First-principles data

oxygen vacancy near the a-La₂O₃/a-SiO₂ interface, d_int = 3.1 Å (in a-La₂O₃, from interface #1) by TASK (remark: one site in one model; shallow levels aren't counted; a lower structure may be missing) → stable charge with the Fermi level at the VBM of amorphous La2O3 2 e, stable charge with the Fermi level at the CBM of amorphous La2O3 -2 e
a-In–Ga–Zn–O with cation ratio In:Ga:Zn = 5:1:3, O atom (bonded to 3 In and 1 Zn; 3.30 Å from the defect) at an O vacancy with one H 3.0 Å away (charge -1; as H on metal; the missing O was bonded to 1 Ga and 2 Zn; the metals nearest to the vacant site are Ga at 1.6 Å, Zn at 1.7 Å, Zn at 2.0 Å, Zn at 3.0 Å and Zn at 3.2 Å) by HSE06 on r2SCAN geometries (remark: such values missed their lab check; a learned potential made the glass; it may ionize in a larger cell; metals trap two of the electrons, and in HSE06 such forms are almost never as stable as charge +1) → quadrupole coupling C_Q of ¹⁷O 1.87 MHz
4H-SiC, Mg substituting for Si (Mg_Si), 4H polytype, charge 0, C3v symmetry, local vibrational mode: the 3rd highest of 3, mostly of atoms other than the defect's Mg, degenerate, in a phonon gap by HSE06 at r2SCAN's lattice (remark: its lab check passed, but had no case like this) → harmonic wavenumber (96-site cell, one k-point) 638 cm-1
alpha-Al2O3 (R-3c), Cr on Al's site, charge -2, spin 5/2, about C3 symmetry, nucleus: Al with 6 O at 1.83 to 1.99 Å, 3.24 Å from the atom with the most spin, mean of 3 alike by r2SCAN on HSE06 geometries (remark: the isotropic part lacks core polarization) → isotropic ²⁷Al hyperfine coupling a 2.27 MHz, axial ²⁷Al hyperfine coupling b (A∥ = a + 2b) 0.58 MHz